Simulation summary

compound  space group  case  method  remark  surface energy σ [J m-2]
Hf5 O2(001) slab  C2/c  -  r2SCAN meta-GGA  -  2.2
Cd1 O3 Zn2(100) slab  Cmc21  -  r2SCAN meta-GGA  -  1.1
Cl4 Mn1 Na2(111) slab  Pbam  -  r2SCAN meta-GGA  -  0.2
Br4 Ho1 Rb1(010) slab  C2/c  -  r2SCAN+rVV10  -  0.2
Ni4 Ti3 Zn1(11-20) slab  R-3m  -  r2SCAN meta-GGA  -  1.8
antifluorite Rb2O(111) slab  -  -  r2SCAN+rVV10  -  0.3
Be1 Ge1 N2(210) slab  Pna21  -  r2SCAN meta-GGA  -  2.3
Ba4 La1 O5(130) slab  I4  -  r2SCAN meta-GGA  -  0.4
Sb3 Sr1(001) slab  C2/m  -  r2SCAN meta-GGA  -  0.3
K3 Pb4 Pt4(100) slab  I-43m  -  r2SCAN meta-GGA  -  0.5
In1 Ni2 Y2(100) slab  P4/mbm  no spin  r2SCAN meta-GGA  -  1.4
hP12-WB2(20-23) slab  P63/mmc  -  r2SCAN meta-GGA  -  2.5
A15 Zr3Sn(211) slab  Pm-3n  -  r2SCAN meta-GGA  -  1.5
Y4Ga2O  P21/m  (10-1) surface  r2SCAN meta-GGA  -  1.0
Co1 Ge3 Hf3(20-1) slab  C2/m  no spin  r2SCAN meta-GGA  -  1.7
Y4Al4O11  P1  (001) surface  r2SCAN meta-GGA  may be polar  1.8